LaAu2Ge2 (space group I4/mmm, no. 139) / r2SCAN / mean atomic volume 20.9 Å3/atom
strontium aluminum tantalate (space group R-3, no. 148) / r2SCAN / mean atomic volume 11.8 Å3/atom
MoRuCu (space group I4mm, no. 107) / PBEsol / mean atomic volume 13.5 Å3/atom
ZnGa2SiO6 (space group P-3m1, no. 164) / rVV10 / mean atomic volume 11.1 Å3/atom
V3Cu2 (space group I4/mmm, no. 139) / HSE06 / mean atomic volume 12.6 Å3/atom
AuNiO2 (space group R-3m, no. 166) / r2SCAN / mean atomic volume 11.4 Å3/atom
Ge2Si (space group I4_1/amd, no. 141) / GFN1-xTB (tight binding) / mean atomic volume 23.6 Å3/atom
Al2Ga2P3As (space group P3m1, no. 156) / SCAN+rVV10 / mean atomic volume 20.8 Å3/atom
Y2NiZn (space group P4/mmm) / MACE-MPA-0 (machine-learned potential) / mean atomic volume 21.1 Å3/atom
Ga2NP (space group R3m, no. 160), under biaxial strain of -1.5% in the (0001) plane / HSE06 / mean atomic volume 15.3 Å3/atom
Ga2AlN2As (space group P3m1, no. 156) / PBEsol / mean atomic volume 14.2 Å3/atom
HgBe4STe4 (space group R3m, no. 160) / HSEsol / mean atomic volume 22.4 Å3/atom